DFT results

Formula; Space group; Functional; Theoretical band gap [eV]
LaSBr; P21/c; r2SCAN; 3.10